First-principles data

Q: What does ωB97M-V//r²SCAN+rVV10 give for the reaction O-H* + Ru(EtCp)2 → O-Ru(EtCp)* + EtCpH (Ru(EtCp)2 = bis(ethylcyclopentadienyl)ruthenium) at a full inhibitor layer of butyl(dimethylamino)dimethylsilane (bound by SiMe2(nBu)(NMe2) + H* → SiC6H15* + C2H7N; 2.1 per nm²), less one molecule per cell, on a-SiO2 with a surface OH coverage of 4.1 per nm² (1.45 nm² supercell) (remark: not checked against measurements; one patch of a glass that a learned potential made; the slab has a lower form)?
A: The reaction energy from the separated reactants to the adsorbed products is 0.55 eV.

Q: What does RPBE//r²SCAN+rVV10 give for the reaction Hhfac → hfac* + H* (by O-H scission; Hhfac = hexafluoroacetylacetone (enol)) on bare Ru(0001) (1.01 nm² cell) (remark: not checked against measurements)?
A: The annealed-surface reaction energy, separated reactants to adsorbed products is -0.27 eV.

Task: estimate the r²SCAN+rVV10 result for the reaction Hf(MeCp)2Me(OMe) → Hf(MeCp)2Me* + OMe* (Hf(MeCp)2Me(OMe) = methoxo(methyl)bis(methylcyclopentadienyl)hafnium) on bare Mo(110) surface (1.12 nm² supercell) (remark: not checked against measurements; other bonds change too).
Answer: annealed-surface reaction energy, separated reactants to adsorbed products -3.02 eV

Q: What does r²SCAN+rVV10//rev-vdW-DF2 give for H loss from Si2H6* to form SiH3SiH2* and H* on the Si-terminated (112) facet of tetragonal-phase MoSi2 already carrying 16.9 Si adatoms per nm² (surface cell area 1.24 nm²) (remark: not checked against measurements; the surface itself rearranges; the layer rearranges into a lower form than its reference; the layer has a lower arrangement that the search missed)?
A: The ΔE_rxn (species adsorbed separately) is -1.56 eV.

Task: estimate the optB88-vdW//rev-vdW-DF2 result for the Cl-transfer step from adsorbed RhCl2 to the Rh(111) surface, RhCl2* → RhCl* + Cl* (remark: this method puts whole depositions too far uphill).
Answer: ΔE_rxn (species adsorbed separately) 0.18 eV

Q: What does rev-vdW-DF2 give for the WBr2 + H → WBr + HBr reaction with all species adsorbed on W(110) (remark: this method puts whole depositions too far uphill)?
A: The ΔE_rxn (species adsorbed separately) is 2.52 eV.

Task: estimate the RPBE//rev-vdW-DF2 result for the decomposition of chemisorbed or physisorbed Ti(NH3)Cl to surface-bound Ti(NH3) and Cl on N/Ti-terminated TiN(100) (remark: this method puts whole depositions too far uphill).
Answer: ΔE_rxn (species adsorbed separately) 1.09 eV